When Ag₂BeSiTe₄ in I4̄ (temperature: 300) is calculated with Boltzmann equation in PET-OMat, on a structure that the potential relaxed and DFT didn't, the mean lattice thermal conductivity at 300 K by the Boltzmann equation in a learned potential is 1.42 W/(m K), the lattice thermal conductivity in its best direction at 300 K by the Boltzmann equation in a learned potential is 1.46 W/(m K), the lattice thermal conductivity in its worst direction at 300 K by the Boltzmann equation in a learned potential is 1.33 W/(m K), the ratio of the best direction's lattice thermal conductivity to the worst's at 300 K by the Boltzmann equation in a learned potential is 1.09, the mean lattice thermal conductivity with one isotope of each element at 300 K by the Boltzmann equation in a learned potential is 1.43 W/(m K) and the mean width of the phonons, as a share of their frequency, at 300 K by the Boltzmann equation in a learned potential is 3.10 %.

We ran Boltzmann equation in PET-MAD, on a structure that the potential relaxed and DFT didn't on CdZn3Se4 in P-43m (temperature: 300) and found that its mean lattice thermal conductivity at 300 K by the Boltzmann equation in a learned potential is 8.59 W/(m K), its lattice thermal conductivity in its best direction at 300 K by the Boltzmann equation in a learned potential is 8.59 W/(m K), its lattice thermal conductivity in its worst direction at 300 K by the Boltzmann equation in a learned potential is 8.59 W/(m K), its ratio of the best direction's lattice thermal conductivity to the worst's at 300 K by the Boltzmann equation in a learned potential is 1.00, its mean lattice thermal conductivity with one isotope of each element at 300 K by the Boltzmann equation in a learned potential is 8.86 W/(m K) and its mean width of the phonons, as a share of their frequency, at 300 K by the Boltzmann equation in a learned potential is 1.21 %.

We ran Boltzmann equation in PET-OMat, on a structure that the potential relaxed and DFT didn't on MnFeGaO₄ in Imma (temperature: 300) (remark: without scattering by spins) and found that its mean lattice thermal conductivity at 300 K by the Boltzmann equation in a learned potential is 12.10 W/(m K), its lattice thermal conductivity in its best direction at 300 K by the Boltzmann equation in a learned potential is 12.54 W/(m K), its lattice thermal conductivity in its worst direction at 300 K by the Boltzmann equation in a learned potential is 11.52 W/(m K), its ratio of the best direction's lattice thermal conductivity to the worst's at 300 K by the Boltzmann equation in a learned potential is 1.09, its mean lattice thermal conductivity with one isotope of each element at 300 K by the Boltzmann equation in a learned potential is 12.14 W/(m K) and its lattice thermal conductivity along a at 300 K by the Boltzmann equation in a learned potential is 11.52 W/(m K).

When gallium(III) oxide (Ga₂O₃) in C2/m (temperature: 300) is calculated with Boltzmann equation in PET-MAD, on a structure that the potential relaxed and DFT didn't, the mean lattice thermal conductivity at 300 K by the Boltzmann equation in a learned potential is 15.93 W/(m K), the lattice thermal conductivity in its best direction at 300 K by the Boltzmann equation in a learned potential is 20.61 W/(m K), the lattice thermal conductivity in its worst direction at 300 K by the Boltzmann equation in a learned potential is 11.07 W/(m K), the ratio of the best direction's lattice thermal conductivity to the worst's at 300 K by the Boltzmann equation in a learned potential is 1.86, the mean lattice thermal conductivity with one isotope of each element at 300 K by the Boltzmann equation in a learned potential is 16.10 W/(m K) and the mean width of the phonons, as a share of their frequency, at 300 K by the Boltzmann equation in a learned potential is 1.41 %. In the lab, Ga2O3 (β, C2/m) shows a thermal conductivity of 21 W/(m K).

When Ba₂ZnGe₂O₇ in P4̄2₁m (temperature: 300) is calculated with Boltzmann equation in PET-OMat, on a structure that the potential relaxed and DFT didn't, the mean lattice thermal conductivity at 300 K by the Boltzmann equation in a learned potential is 2.00 W/(m K), the lattice thermal conductivity in its best direction at 300 K by the Boltzmann equation in a learned potential is 2.22 W/(m K), the lattice thermal conductivity in its worst direction at 300 K by the Boltzmann equation in a learned potential is 1.57 W/(m K), the ratio of the best direction's lattice thermal conductivity to the worst's at 300 K by the Boltzmann equation in a learned potential is 1.41, the mean lattice thermal conductivity with one isotope of each element at 300 K by the Boltzmann equation in a learned potential is 2.01 W/(m K) and the mean width of the phonons, as a share of their frequency, at 300 K by the Boltzmann equation in a learned potential is 3.56 %.

When La5B2N6 in C2/m (temperature: 300) is calculated with Boltzmann equation in PET-MAD, on a structure that the potential relaxed and DFT didn't (remark: without scattering by electrons; metallic, and in good metals electrons carry most of the heat; the lattice part leaves out scattering by electrons, so may be too high), the mean lattice thermal conductivity at 300 K by the Boltzmann equation in a learned potential is 5.73 W/(m K), the lattice thermal conductivity in its best direction at 300 K by the Boltzmann equation in a learned potential is 6.10 W/(m K), the lattice thermal conductivity in its worst direction at 300 K by the Boltzmann equation in a learned potential is 5.39 W/(m K), the ratio of the best direction's lattice thermal conductivity to the worst's at 300 K by the Boltzmann equation in a learned potential is 1.13, the mean lattice thermal conductivity with one isotope of each element at 300 K by the Boltzmann equation in a learned potential is 5.75 W/(m K) and the lattice thermal conductivity along a at 300 K by the Boltzmann equation in a learned potential is 5.50 W/(m K).

We ran Boltzmann equation in PET-MAD, on a structure that the potential relaxed and DFT didn't on Mg₂TaN₃ in Cmc2₁ (temperature: 300) and found that its mean lattice thermal conductivity at 300 K by the Boltzmann equation in a learned potential is 33.45 W/(m K), its lattice thermal conductivity in its best direction at 300 K by the Boltzmann equation in a learned potential is 37.75 W/(m K), its lattice thermal conductivity in its worst direction at 300 K by the Boltzmann equation in a learned potential is 29.91 W/(m K), its ratio of the best direction's lattice thermal conductivity to the worst's at 300 K by the Boltzmann equation in a learned potential is 1.26, its mean lattice thermal conductivity with one isotope of each element at 300 K by the Boltzmann equation in a learned potential is 34.18 W/(m K) and its mean width of the phonons, as a share of their frequency, at 300 K by the Boltzmann equation in a learned potential is 0.62 %.

We ran Boltzmann equation in PET-OMat, on a structure that the potential relaxed and DFT didn't on Mo3Se3Br in R-3 (temperature: 300) (remark: without scattering by electrons or spins; metallic, and in good metals electrons carry most of the heat; the lattice part leaves out scattering by electrons, so may be too high) and found that its mean lattice thermal conductivity at 300 K by the Boltzmann equation in a learned potential is 3.73 W/(m K), its lattice thermal conductivity in its best direction at 300 K by the Boltzmann equation in a learned potential is 4.00 W/(m K), its lattice thermal conductivity in its worst direction at 300 K by the Boltzmann equation in a learned potential is 3.60 W/(m K), its ratio of the best direction's lattice thermal conductivity to the worst's at 300 K by the Boltzmann equation in a learned potential is 1.11, its mean lattice thermal conductivity with one isotope of each element at 300 K by the Boltzmann equation in a learned potential is 3.77 W/(m K) and its lattice thermal conductivity along a at 300 K by the Boltzmann equation in a learned potential is 3.60 W/(m K).

We ran Boltzmann equation in PET-OMat, on a structure that the potential relaxed and DFT didn't on Mn7(PO4)6 in P-1 (temperature: 300) (remark: without scattering by spins) and found that its mean lattice thermal conductivity at 300 K by the Boltzmann equation in a learned potential is 1.11 W/(m K), its lattice thermal conductivity in its best direction at 300 K by the Boltzmann equation in a learned potential is 1.59 W/(m K), its lattice thermal conductivity in its worst direction at 300 K by the Boltzmann equation in a learned potential is 0.69 W/(m K), its ratio of the best direction's lattice thermal conductivity to the worst's at 300 K by the Boltzmann equation in a learned potential is 2.29, its mean lattice thermal conductivity with one isotope of each element at 300 K by the Boltzmann equation in a learned potential is 1.11 W/(m K) and its lattice thermal conductivity along a at 300 K by the Boltzmann equation in a learned potential is 1.58 W/(m K).

When BaLuYO4 in P21/c (temperature: 300) is calculated with Boltzmann equation in PET-MAD, on a structure that the potential relaxed and DFT didn't, the mean lattice thermal conductivity at 300 K by the Boltzmann equation in a learned potential is 4.84 W/(m K), the lattice thermal conductivity in its best direction at 300 K by the Boltzmann equation in a learned potential is 6.65 W/(m K), the lattice thermal conductivity in its worst direction at 300 K by the Boltzmann equation in a learned potential is 3.56 W/(m K), the ratio of the best direction's lattice thermal conductivity to the worst's at 300 K by the Boltzmann equation in a learned potential is 1.87, the mean lattice thermal conductivity with one isotope of each element at 300 K by the Boltzmann equation in a learned potential is 4.85 W/(m K) and the mean width of the phonons, as a share of their frequency, at 300 K by the Boltzmann equation in a learned potential is 2.18 %.

When Dy₂MgReO₆ in P2₁/c (temperature: 300) is calculated with Boltzmann equation in PET-OMat, on a structure that the potential relaxed and DFT didn't (remark: without scattering by spins), the mean lattice thermal conductivity at 300 K by the Boltzmann equation in a learned potential is 2.99 W/(m K), the lattice thermal conductivity in its best direction at 300 K by the Boltzmann equation in a learned potential is 3.37 W/(m K), the lattice thermal conductivity in its worst direction at 300 K by the Boltzmann equation in a learned potential is 2.72 W/(m K), the mean lattice thermal conductivity with one isotope of each element at 300 K by the Boltzmann equation in a learned potential is 3.00 W/(m K), the lattice thermal conductivity along a at 300 K by the Boltzmann equation in a learned potential is 2.88 W/(m K) and the lattice thermal conductivity along b at 300 K by the Boltzmann equation in a learned potential is 3.37 W/(m K).

When GaSiO₃ in I4₁/a (temperature: 300) is calculated with Boltzmann equation in PET-MAD, on a structure that the potential relaxed and DFT didn't, the mean lattice thermal conductivity at 300 K by the Boltzmann equation in a learned potential is 0.938 W/(m K), the lattice thermal conductivity in its best direction at 300 K by the Boltzmann equation in a learned potential is 0.98 W/(m K), the lattice thermal conductivity in its worst direction at 300 K by the Boltzmann equation in a learned potential is 0.92 W/(m K), the ratio of the best direction's lattice thermal conductivity to the worst's at 300 K by the Boltzmann equation in a learned potential is 1.07, the mean lattice thermal conductivity with one isotope of each element at 300 K by the Boltzmann equation in a learned potential is 0.94 W/(m K) and the mean width of the phonons, as a share of their frequency, at 300 K by the Boltzmann equation in a learned potential is 5.13 %.

When Mg₂SnSiN₄ in Pmn2₁ (temperature: 300) is calculated with Boltzmann equation in PET-MAD, on a structure that the potential relaxed and DFT didn't, the mean lattice thermal conductivity at 300 K by the Boltzmann equation in a learned potential is 41.91 W/(m K), the lattice thermal conductivity in its best direction at 300 K by the Boltzmann equation in a learned potential is 45.19 W/(m K), the lattice thermal conductivity in its worst direction at 300 K by the Boltzmann equation in a learned potential is 36.08 W/(m K), the ratio of the best direction's lattice thermal conductivity to the worst's at 300 K by the Boltzmann equation in a learned potential is 1.25, the mean lattice thermal conductivity with one isotope of each element at 300 K by the Boltzmann equation in a learned potential is 45.18 W/(m K) and the mean width of the phonons, as a share of their frequency, at 300 K by the Boltzmann equation in a learned potential is 0.42 %.

When Mg3ZnS4 in Pmn21 (temperature: 300) is calculated with Boltzmann equation in PET-MAD, on a structure that the potential relaxed and DFT didn't, the mean lattice thermal conductivity at 300 K by the Boltzmann equation in a learned potential is 15.28 W/(m K), the lattice thermal conductivity in its best direction at 300 K by the Boltzmann equation in a learned potential is 16.04 W/(m K), the lattice thermal conductivity in its worst direction at 300 K by the Boltzmann equation in a learned potential is 13.84 W/(m K), the ratio of the best direction's lattice thermal conductivity to the worst's at 300 K by the Boltzmann equation in a learned potential is 1.16, the mean lattice thermal conductivity with one isotope of each element at 300 K by the Boltzmann equation in a learned potential is 16.03 W/(m K) and the mean width of the phonons, as a share of their frequency, at 300 K by the Boltzmann equation in a learned potential is 0.73 %.

We ran Boltzmann equation in PET-MAD, on a structure that the potential relaxed and DFT didn't on Cu2ZnSiS4 in I-42m (temperature: 300) and found that its mean lattice thermal conductivity at 300 K by the Boltzmann equation in a learned potential is 5.06 W/(m K), its lattice thermal conductivity in its best direction at 300 K by the Boltzmann equation in a learned potential is 5.26 W/(m K), its lattice thermal conductivity in its worst direction at 300 K by the Boltzmann equation in a learned potential is 4.66 W/(m K), its ratio of the best direction's lattice thermal conductivity to the worst's at 300 K by the Boltzmann equation in a learned potential is 1.13, its mean lattice thermal conductivity with one isotope of each element at 300 K by the Boltzmann equation in a learned potential is 5.11 W/(m K) and its mean width of the phonons, as a share of their frequency, at 300 K by the Boltzmann equation in a learned potential is 3.17 %.

We ran Boltzmann equation in PET-OMat, on a structure that the potential relaxed and DFT didn't on Ti₂VO₅ in C2/c (temperature: 300) (remark: without scattering by spins) and found that its mean lattice thermal conductivity at 300 K by the Boltzmann equation in a learned potential is 6.52 W/(m K), its lattice thermal conductivity in its best direction at 300 K by the Boltzmann equation in a learned potential is 7.31 W/(m K), its lattice thermal conductivity in its worst direction at 300 K by the Boltzmann equation in a learned potential is 5.81 W/(m K), its ratio of the best direction's lattice thermal conductivity to the worst's at 300 K by the Boltzmann equation in a learned potential is 1.26, its mean lattice thermal conductivity with one isotope of each element at 300 K by the Boltzmann equation in a learned potential is 6.53 W/(m K) and its lattice thermal conductivity along a at 300 K by the Boltzmann equation in a learned potential is 5.85 W/(m K).

When hexagonal perovskite Ba₅Ta₄O₁₅ (temperature: 300) is calculated with Boltzmann equation in PET-MAD, on a structure that the potential relaxed and DFT didn't, the mean lattice thermal conductivity at 300 K by the Boltzmann equation in a learned potential is 3.60 W/(m K), the lattice thermal conductivity in its best direction at 300 K by the Boltzmann equation in a learned potential is 4.25 W/(m K), the lattice thermal conductivity in its worst direction at 300 K by the Boltzmann equation in a learned potential is 2.31 W/(m K), the ratio of the best direction's lattice thermal conductivity to the worst's at 300 K by the Boltzmann equation in a learned potential is 1.84, the mean lattice thermal conductivity with one isotope of each element at 300 K by the Boltzmann equation in a learned potential is 3.70 W/(m K) and the mean width of the phonons, as a share of their frequency, at 300 K by the Boltzmann equation in a learned potential is 1.88 %.

When Li₂ZnSnSe₄ in I4̄ (temperature: 300) is calculated with Boltzmann equation in PET-MAD, on a structure that the potential relaxed and DFT didn't, the mean lattice thermal conductivity at 300 K by the Boltzmann equation in a learned potential is 6.56 W/(m K), the lattice thermal conductivity in its best direction at 300 K by the Boltzmann equation in a learned potential is 7.90 W/(m K), the lattice thermal conductivity in its worst direction at 300 K by the Boltzmann equation in a learned potential is 5.89 W/(m K), the ratio of the best direction's lattice thermal conductivity to the worst's at 300 K by the Boltzmann equation in a learned potential is 1.34, the mean lattice thermal conductivity with one isotope of each element at 300 K by the Boltzmann equation in a learned potential is 6.79 W/(m K) and the mean width of the phonons, as a share of their frequency, at 300 K by the Boltzmann equation in a learned potential is 1.35 %.

When nickel chlorostannate (NiSnCl₆) in P3̄1c (temperature: 300) is calculated with Boltzmann equation in PET-OMat, on a structure that the potential relaxed and DFT didn't (remark: without scattering by spins), the mean lattice thermal conductivity at 300 K by the Boltzmann equation in a learned potential is 3.99 W/(m K), the lattice thermal conductivity in its best direction at 300 K by the Boltzmann equation in a learned potential is 5.94 W/(m K) and the mean lattice thermal conductivity with one isotope of each element at 300 K by the Boltzmann equation in a learned potential is 4.04 W/(m K).

We ran Boltzmann equation in PET-MAD, on a structure that the potential relaxed and DFT didn't on GeW₂O₈ in P2/c (temperature: 300) and found that its mean lattice thermal conductivity at 300 K by the Boltzmann equation in a learned potential is 8.70 W/(m K), its lattice thermal conductivity in its best direction at 300 K by the Boltzmann equation in a learned potential is 10.00 W/(m K), its lattice thermal conductivity in its worst direction at 300 K by the Boltzmann equation in a learned potential is 7.48 W/(m K), its ratio of the best direction's lattice thermal conductivity to the worst's at 300 K by the Boltzmann equation in a learned potential is 1.34, its mean lattice thermal conductivity with one isotope of each element at 300 K by the Boltzmann equation in a learned potential is 8.76 W/(m K) and its mean width of the phonons, as a share of their frequency, at 300 K by the Boltzmann equation in a learned potential is 1.39 %.

When AGSe (AgGaSe₂) in I4̄2d (temperature: 300) is calculated with Boltzmann equation in PET-MAD, on a structure that the potential relaxed and DFT didn't, the mean lattice thermal conductivity at 300 K by the Boltzmann equation in a learned potential is 0.91 W/(m K), the lattice thermal conductivity in its best direction at 300 K by the Boltzmann equation in a learned potential is 0.97 W/(m K), the lattice thermal conductivity in its worst direction at 300 K by the Boltzmann equation in a learned potential is 0.79 W/(m K), the ratio of the best direction's lattice thermal conductivity to the worst's at 300 K by the Boltzmann equation in a learned potential is 1.22, the mean lattice thermal conductivity with one isotope of each element at 300 K by the Boltzmann equation in a learned potential is 0.92 W/(m K) and the mean width of the phonons, as a share of their frequency, at 300 K by the Boltzmann equation in a learned potential is 4.38 %. Experiment gives it a thermal conductivity of 0.011 W/(cm K) (chalcopyrite, single crystal).

We ran Boltzmann equation in PET-MAD, on a structure that the potential relaxed and DFT didn't on Cr₂TiO₈ in Pnnm (temperature: 300) and found that its mean lattice thermal conductivity at 300 K by the Boltzmann equation in a learned potential is 1.53 W/(m K), its lattice thermal conductivity in its best direction at 300 K by the Boltzmann equation in a learned potential is 2.01 W/(m K), its lattice thermal conductivity in its worst direction at 300 K by the Boltzmann equation in a learned potential is 1.09 W/(m K), its ratio of the best direction's lattice thermal conductivity to the worst's at 300 K by the Boltzmann equation in a learned potential is 1.86, its mean lattice thermal conductivity with one isotope of each element at 300 K by the Boltzmann equation in a learned potential is 1.53 W/(m K) and its mean width of the phonons, as a share of their frequency, at 300 K by the Boltzmann equation in a learned potential is 6.80 %.

When cadmium sulphide (CdS) in F4̄3m (temperature: 300) is calculated with Boltzmann equation in PET-MAD, on a structure that the potential relaxed and DFT didn't, the mean lattice thermal conductivity at 300 K by the Boltzmann equation in a learned potential is 13.66 W/(m K), the lattice thermal conductivity in its best direction at 300 K by the Boltzmann equation in a learned potential is 13.66 W/(m K), the lattice thermal conductivity in its worst direction at 300 K by the Boltzmann equation in a learned potential is 13.66 W/(m K), the ratio of the best direction's lattice thermal conductivity to the worst's at 300 K by the Boltzmann equation in a learned potential is 1.00, the mean lattice thermal conductivity with one isotope of each element at 300 K by the Boltzmann equation in a learned potential is 14.34 W/(m K) and the mean width of the phonons, as a share of their frequency, at 300 K by the Boltzmann equation in a learned potential is 1.02 %. In the lab, CdS (wurtzite, P63mc) shows a thermal conductivity of 16 W/(m K) (298 K).

We ran Boltzmann equation in PET-MAD, on a structure that the potential relaxed and DFT didn't on wurtzite magnesium selenide in P6₃mc (temperature: 300) and found that its mean lattice thermal conductivity at 300 K by the Boltzmann equation in a learned potential is 22.96 W/(m K), its lattice thermal conductivity in its best direction at 300 K by the Boltzmann equation in a learned potential is 25.51 W/(m K), its lattice thermal conductivity in its worst direction at 300 K by the Boltzmann equation in a learned potential is 21.68 W/(m K), its ratio of the best direction's lattice thermal conductivity to the worst's at 300 K by the Boltzmann equation in a learned potential is 1.18, its mean lattice thermal conductivity with one isotope of each element at 300 K by the Boltzmann equation in a learned potential is 25.14 W/(m K) and its mean width of the phonons, as a share of their frequency, at 300 K by the Boltzmann equation in a learned potential is 0.74 %.